Calculated properties

Formula & Symmetry & Functional & Result \\
\hline
CuY & Pm-3m & r2SCAN & interband imaginary permittivity ε″ at 3 eV 6.4; interband imaginary permittivity ε″ at 5 eV 8.7 \\
MgRaGe & P4/nmm & r2SCAN & interband imaginary permittivity ε″ at 0.5 eV 5.3; interband imaginary permittivity ε″ at 0.75 eV 4.4; interband imaginary permittivity ε″ at 1 eV 4.7; interband imaginary permittivity ε″ at 1.25 eV 5.9; interband imaginary permittivity ε″ at 1.5 eV 8.4; interband imaginary permittivity ε″ at 2 eV 23 \\
InAu8Cu2 & C2/m & r2SCAN & interband imaginary permittivity ε″ at 0.5 eV 101; interband imaginary permittivity ε″ at 0.75 eV 35; interband imaginary permittivity ε″ at 1 eV 17; interband imaginary permittivity ε″ at 1.25 eV 11; interband imaginary permittivity ε″ at 1.5 eV 6.0; interband imaginary permittivity ε″ at 2 eV 5.4 \\
Y3PTe2 & C2/m & r2SCAN+rVV10 & interband imaginary permittivity ε″ at 0.5 eV 15; interband imaginary permittivity ε″ at 0.75 eV 8.0; interband imaginary permittivity ε″ at 1 eV 9.4; interband imaginary permittivity ε″ at 1.25 eV 7.8; interband imaginary permittivity ε″ at 1.5 eV 9.8; interband imaginary permittivity ε″ at 2 eV 4.0 \\
Zr2Ir2Al & Immm & r2SCAN & interband imaginary permittivity ε″ at 3 eV 15; interband imaginary permittivity ε″ at 5 eV 12 \\
CeSbN & P4/nmm & r2SCAN & interband imaginary permittivity ε″ at 3 eV 8.8; interband imaginary permittivity ε″ at 5 eV 6.8 \\
C15 HfZn2 & Fd-3m & r2SCAN & interband imaginary permittivity ε″ at 0.5 eV 47; interband imaginary permittivity ε″ at 0.75 eV 55; interband imaginary permittivity ε″ at 1 eV 48; interband imaginary permittivity ε″ at 1.25 eV 33; interband imaginary permittivity ε″ at 1.5 eV 27; interband imaginary permittivity ε″ at 2 eV 17 \\
Rh2FeO6 & P-31m & r2SCAN+U & interband imaginary permittivity ε″ at 3 eV 5.3; interband imaginary permittivity ε″ at 5 eV 9.2 \\